DFT results

Crystal, Space group, Case, Functional, Remark, Result
TiTaSi4, Amm2, "neutral Ti-site vacancy (V_{Ti}), 30-atom supercell, referenced to the pure elements", PET-OMAD-S (machine-learned potential), -, defect formation energy 2.54 eV
h-TiAl2 (010), -, t_film = 18.2 Å, r2SCAN, doubtful: it includes the strain energy of another functional's geometry, surface energy 1.70 J/m²
Sr2PbTiO6, I4/m, -, SCAN, doubtful: it includes the strain energy of another functional's geometry, energy of formation -2.70 eV per atom
LuInScAlO6, R3, "neutral Al-on-Sc antisite (Al_{Sc}), 40-atom host supercell", r2SCAN, -, mean outward shift of the defect site's first shell of neighbours -0.134 Å; largest shift of a host atom 0.173 Å
Ta2VN3, P-6, "substitutional Hf impurity at the Ta site (Hf_{Ta}) (6-fold site), 8.33% Hf doping", PBEsol, -, density of states within about 0.4 eV of the Fermi level 0.184 states/eV per atom
ordered Sn0.5Si0.5, F-43m, -, r2SCAN, -, elastic Debye temperature 332.7 K
GaGe2SbTe5, P3m1, "Pb substituting for Sb, 1 in 4", r2SCAN+rVV10, -, density of states within about 0.4 eV of the Fermi level 0.306 states/eV per atom
ScInGaN3, P3m1, "(11-20) surface, 6.3 Å film", PBEsol, -, electron affinity 4.56 eV
CuTi2S4, I4_1/amd, "substitutional Fe impurity at the Cu site (Fe_{Cu}), substitution level 1/4", LDA, doubtful: it includes the strain energy of another functional's geometry, substitution energy 0.69 eV
t-HfO2 (100), -, t_film = 5.3 Å, HSE06@PBE, -, ionization potential 5.78 eV
ZrOSe (001), P2_13, t_film = 8.7 Å, r2SCAN, -, electron affinity 3.01 eV
Cd3F2Br4 (100), I4/mmm, t_film = 8.1 Å, PBE, -, electron affinity 4.90 eV
Nb3CN2, P-6m2, "Sb substituting for Nb (next to 6 N), 1 in 12", WC, -, density of states within about 0.4 eV of the Fermi level 0.384 states/eV per atom
Ta2WMoN4 (010), Cm, t_film = 7.6 Å, r2SCAN, -, work function 3.79 eV
ordered Hf0.5Zr0.5O2 (010), Pmmn, t_film = 3.6 Å, PBE, -, computed band gap 3.72 eV
AuScO2, P6_3/mmc, -, PBEsol, -, volume 13.6 Å³ per atom
PbAs2O6, P-31m, -, PBEsol, doubtful: it includes the strain energy of another functional's geometry, energy of formation -1.34 eV per atom
CoNiAl2 (110), P4/mmm, t_film = 10.2 Å, r2SCAN, doubtful: it includes the strain energy of another functional's geometry, surface energy 2.06 J/m²
diamond cubic Si (111), -, H-terminated 6.3 Å slab, r2SCAN, -, electron affinity 3.40 eV
Ge3C, P-6m2, -, PBEsol, -, lattice constant a 3.599 Å; lattice constant c 12.38 Å; density 5.495 g/cm³; mean distance to the nearest neighbour 2.115 Å; shortest distance between two atoms 1.587 Å
ordered Mg0.5Cd0.5S (11-20), P3m1, t_film = 6.0 Å, LDA, -, ionization potential 6.38 eV
YSc2In2N5, R3m, "neutral N-site vacancy (V_{N}) (site 5 of 5), 30-atom supercell, referenced to the pure elements", MACE-MPA-0 (machine-learned potential), -, defect formation energy 2.05 eV
TiNiCu (110), I4mm, t_film = 6.5 Å, PBE, -, work function 4.23 eV
Hf3SSe5, R3, -, LDA, doubtful: it includes the strain energy of another functional's geometry, energy of formation -1.38 eV per atom